Calculated properties

## rock-salt lanthanum monosulphide
PW91 results
DOS near E_F (about ±0.4 eV): 0.543 states/eV per atom

## Pb1 Sc3 Se4 [Pm-3m]
revPBE results
DOS near E_F (about ±0.4 eV): 0.615 states/eV per atom

## L12 lanthanum tristannide [Pm-3m]
WC+SOC results
DOS near E_F (about ±0.4 eV): 0.562 states/eV per atom

## In1 Nb6 Sn1 [Pm-3]
r2SCAN results
DOS near E_F (about ±0.4 eV): 1.189 states/eV per atom

## Al1 B4 Hf1 [Pmmm]
PBEsol results
DOS near E_F (about ±0.4 eV): 0.138 states/eV per atom
Voigt–Reuss–Hill shear modulus: 149.6 GPa
isotropic Young's modulus in the Voigt–Reuss–Hill (VRH) scheme: 369.9 GPa
highest Γ-point phonon frequency of the simulation cell: 958.8 cm⁻¹
enthalpy of mixing ΔH_mix from the P6/mmm end members HfB₂ and AlB₂: 81.85 meV per atom
Voigt-Reuss-Hill Poisson ratio ν_VRH: 0.236

## B6 Hf2 V1 [R-3m]
WC results
DOS near E_F (about ±0.4 eV): 0.254 states/eV per atom

## Pb1 Sc1 Se2 [P4/mmm]
revPBE results
DOS near E_F (about ±0.4 eV): 0.611 states/eV per atom

## B6 Lu2 Zr1 [R-3m]
TPSS results
DOS near E_F (about ±0.4 eV): 0.244 states/eV per atom

## Al4 Sr1 [Fmmm]
LDA results
DOS near E_F (about ±0.4 eV): 0.293 states/eV per atom

## Ag1 Rh3 Sc4 [Im-3m]
PBEsol results
DOS near E_F (about ±0.4 eV): 0.606 states/eV per atom
Voigt–Reuss–Hill shear modulus: 34.67 GPa
isotropic Young's modulus in the Voigt–Reuss–Hill (VRH) scheme: 95.90 GPa
highest Γ-point phonon frequency of the simulation cell: 277.7 cm⁻¹
enthalpy of mixing ΔH_mix from the Pm-3m end members ScRh and ScAg: 44.00 meV per atom
Voigt-Reuss-Hill Poisson ratio ν_VRH: 0.383

## Ru [Fm-3m]
r2SCAN results
DOS near E_F (about ±0.4 eV): 1.051 states/eV per atom

## ordered Mg₀.₈₇₅Zn₀.₁₂₅ [P-6m2]
PBEsol results
DOS near E_F (about ±0.4 eV): 0.373 states/eV per atom
highest Γ-point phonon frequency of the simulation cell: 274.9 cm⁻¹
enthalpy of mixing ΔH_mix with respect to pure P63/mmc zinc and P63/mmc magnesium: 5.538 meV per atom

## beta-Zr [Im-3m]
WC results
DOS near E_F (about ±0.4 eV): 1.751 states/eV per atom

## B2 cobalt monoaluminide
LDA results
remark: doubtful
DOS near E_F (about ±0.4 eV): 0.401 states/eV per atom

## TiSe2 [Pbcn]
LDA results
DOS near E_F (about ±0.4 eV): 0.427 states/eV per atom

## Hf3Ti [Pm-3m]
PW91 results
DOS near E_F (about ±0.4 eV): 1.497 states/eV per atom

## ordered Ta₀.₅Nb₀.₅ [Pm-3m]
PBEsol results
DOS near E_F (about ±0.4 eV): 1.321 states/eV per atom
Voigt–Reuss–Hill shear modulus: 51.04 GPa
isotropic Young's modulus in the Voigt–Reuss–Hill (VRH) scheme: 140.9 GPa
highest Γ-point phonon frequency of the simulation cell: 199.4 cm⁻¹
enthalpy of mixing ΔH_mix with respect to pure Im-3m niobium and Im-3m tantalum: -1.307 meV per atom
Voigt-Reuss-Hill Poisson ratio ν_VRH: 0.380

## B6 Hf1 V2 [R-3m]
TPSS results
DOS near E_F (about ±0.4 eV): 0.399 states/eV per atom

## V1 Zr1 [Pm-3m]
r2SCAN results
DOS near E_F (about ±0.4 eV): 0.798 states/eV per atom
spin polarisation near the Fermi level: -33.60 %
largest single-site spin moment (m_max): 2.086 μB

## Pd [Fm-3m]
LDA results
remark: doubtful
DOS near E_F (about ±0.4 eV): 1.587 states/eV per atom

## Cu1 Rh3 [Pm-3m]
WC results
remark: doubtful
DOS near E_F (about ±0.4 eV): 1.475 states/eV per atom

## Ag1 Au1 [P4/mmm]
SCAN results
DOS near E_F (about ±0.4 eV): 0.248 states/eV per atom

## elemental rhodium (Rh)
rSCAN results
DOS near E_F (about ±0.4 eV): 1.290 states/eV per atom

## gamma titanium monoaluminide
LDA results
DOS near E_F (about ±0.4 eV): 0.883 states/eV per atom

## rock-salt yttrium monoarsenide [Fm-3m]
LDA results
DOS near E_F (about ±0.4 eV): 0.125 states/eV per atom

## hexagonal titanium diboride
PBEsol results
DOS near E_F (about ±0.4 eV): 0.139 states/eV per atom
Voigt–Reuss–Hill shear modulus: 270.9 GPa
isotropic Young's modulus in the Voigt–Reuss–Hill (VRH) scheme: 606.5 GPa
elastic stiffness constant C11: 680.0 GPa
elastic stiffness constant C12: 69.94 GPa
elastic stiffness constant C13: 108.9 GPa
observed: shear modulus 263 GPa (isotropic average), Young's modulus 530 GPa (ceramic, 298 K, approximate, sonic velocity), C11 690 GPa (hexagonal, single crystal, 298 K), C12 48 GPa (single crystal, dynamic resonance), C13 93 GPa (single crystal, dynamic resonance)

## ScTiN2 [P4/nmm], 2 + 2 superlattice
LDA results
DOS near E_F (about ±0.4 eV): 0.272 states/eV per atom

## C4 Ta1 Ti3 [Pm-3m]
PBEsol results
DOS near E_F (about ±0.4 eV): 0.236 states/eV per atom
Voigt–Reuss–Hill shear modulus: 204.1 GPa
isotropic Young's modulus in the Voigt–Reuss–Hill (VRH) scheme: 495.5 GPa
highest Γ-point phonon frequency of the simulation cell: 656.4 cm⁻¹
Voigt-Reuss-Hill Poisson ratio ν_VRH: 0.214
longitudinal sound velocity v_l (polycrystalline): 8.603 km/s

## LaHg [R-3m]
LDA results
DOS near E_F (about ±0.4 eV): 1.100 states/eV per atom

## Al1 Li2 Zn1 [Pmma], SL with (m, n) = (2, 2)
PBE+D4 results
DOS near E_F (about ±0.4 eV): 0.229 states/eV per atom

## Al1 Rh1 [R-3m]
LDA results
DOS near E_F (about ±0.4 eV): 0.338 states/eV per atom

## Ag1 Ir3 [Pm-3m]
LDA results
DOS near E_F (about ±0.4 eV): 1.437 states/eV per atom
enthalpy of mixing ΔH_mix with respect to pure Fm-3m iridium and Fm-3m silver: 482.4 meV per atom